Computed values

Calculations on the tetragonal ZrAl₃(001)/cubic LaPt₂(100) interface with r2SCAN+rVV10 yield a work of separation of 3.71 J/m², a shortest distance across of 2.52 Å and a contact potential of 0.222 eV.

With DFT-r2SCAN, we obtain for Pt2Ge on BAs(001) an interface energy of 0.394 J/m².

Calculations on the Na(110)/Ta-ended tungsten carbide-structured TaN(10−11) interface with r2SCAN+rVV10 yield a work of separation of 1.37 J/m², a work of adhesion (at most twice the metal's surface energy) of 0.526 J/m², a contact angle of 0 degrees and a spacing of 2.79 Å.

With r2SCAN+rVV10, we obtain for the hexagonal ZnO(11-20)/α-SnWO₄(010) interface a work of separation of 0.867 J/m², a shortest distance across of 2.15 Å and an interface dipole of 0.697 eV.

With r2SCAN+rVV10 with HSE06 band edges, we obtain for orthorhombic Cu₃Ge(001)/trigonal HfSe₂(0001), coincidence cell 2 (remark: this method failed a lab check: a barrier's change between two metals on one substrate) an electron barrier of 0.211 eV and a hole barrier of 0.788 eV.

Calculations on fcc Au(111)/orthorhombic Ag₃PSe₄(010) with r2SCAN+rVV10 with HSE06 band edges (remark: this method failed a lab check: a barrier's change between two metals on one substrate) yield an electron barrier of 0.506 eV and a hole barrier of 0.822 eV.

Calculations on SnO on Mo0.75W0.25Se2 with r2SCAN+rVV10 with HSE06 band edges yield an electron barrier from the lower sheet into the upper of 1.53 eV.

With r2SCAN+rVV10 with HSE06 band edges, we obtain for hexagonal Hf(0001)/hexagonal Si₃N₄(10-10), coincidence cell 2 (remark: this method failed a lab check: a barrier's change between two metals on one substrate) an electron barrier of 2.93 eV and a hole barrier of 2.86 eV.

With DFT-r2SCAN, we obtain for B solute in Cu at 800 K a free energy of segregation to grain boundaries of -1.38 eV, a segregation energy at the deepest site of -1.69 eV and a volume added per dissolved atom of 10.3 Å³.

With r2SCAN+rVV10, we obtain for the chalcopyrite MgGeAs₂(110)/tetragonal GeO₂(100) interface a work of separation of 0.965 J/m², a shortest distance across of 1.90 Å and an interface dipole of -1.36 eV.

With r2SCAN+rVV10, we obtain for the rhombohedral HgIn(01-12)/fcc Cu(100) interface, coincidence cell 3 a work of separation of 2.11 J/m², a shortest distance across of 2.64 Å and a contact potential of -0.448 eV.

Calculations on Hf₅GaSn₃ (P6₃/mcm) with DFT-r2SCAN yield a density of 11.78 g/cm³, an energy above competing phases of -57 meV/atom, a cohesive energy of 5.47 eV/atom and a states at Fermi level of 0.53 per eV per atom.

With r2SCAN+rVV10, we obtain for the rhombohedral RbLuSe₂(10-14)/zircon-type ZrSiO₄(110) interface a work of separation of 0.443 J/m², a shortest distance across of 2.31 Å and an interface dipole of -0.406 eV.

With r2SCAN+rVV10 with HSE06 band edges, we obtain for monolayer SnS2 on Os(0001) (remark: the sheet didn't stay whole; this method failed a lab check: a barrier's change between two contacts, against spectra) an electron barrier of 0.722 eV and a hole barrier of 1.74 eV.

Calculations on P-3m1 TiSe2(0001) on P63/mmc Ru(0001) with r2SCAN+rVV10 yield a work of separation of 1.78 J/m², a shortest distance across of 2.44 Å and a contact potential of 0.408 eV.

With HSE06 + spin-orbit coupling, we obtain for the InAs₀.₄₃₇₅P₀.₅₆₂₅/In₀.₇₅Ga₀.₂₅As heterojunction, (001) orientation, at the in-plane lattice constant of InP an electron barrier from the first layer into the second of -0.223 eV, a hole barrier from the first layer into the second of -0.225 eV, a calculated first layer's gap of 0.896 eV and a calculated second layer's gap of 0.448 eV.

Calculations on the tetragonal W₅Si₃(110)/cubic InP(110) interface with r2SCAN+rVV10 (remark: this method failed a lab check: work of separation) yield a work of separation of 2.46 J/m².

Calculations on α-Ta(110)/orthorhombic YF₃(111) with r2SCAN+rVV10 with HSE06 band edges (remark: this method failed a lab check: a barrier's change between two metals on one substrate) yield an electron barrier of 3.37 eV and a hole barrier of 6.95 eV.

With r2SCAN+rVV10, we obtain for the rhombohedral Ba₂NF(10-14)/L-Mg₂NF(001) interface a work of separation of 1.33 J/m², a shortest distance across of 2.05 Å and an interface dipole of -1.19 eV.

With r2SCAN+rVV10, we obtain for Pnma InSbS3(001) on Pm-3m SrTiO3(100) a work of separation of 0.353 J/m², a shortest distance across of 2.67 Å and an interface dipole of -0.240 eV.

Calculations on Fm-3m CaF2(110) on P63mc GaN(11-20), fit 3 with r2SCAN+rVV10 yield a work of separation of 0.832 J/m², a shortest distance across of 1.90 Å and an interface dipole of -2.17 eV.

Calculations on the α-Pt₂Si(112)/rhombohedral AlF₃(10-14) interface, coincidence cell 3 with r2SCAN+rVV10 (remark: this method failed a lab check: work of separation) yield a work of separation of 0.369 J/m².

With r2SCAN+rVV10, we obtain for Pm-3m RuAl(110) on I4/mcm CuAl2(211) a work of separation of 4.03 J/m², a shortest distance across of 2.41 Å and a contact potential of 0.613 eV.

With r2SCAN+rVV10, we obtain for P6/mmm NdGa2(10-11) on P-3m1 Cs2PtC2(10-10) (remark: this method failed a lab check: work of separation) a work of separation of 0.366 J/m².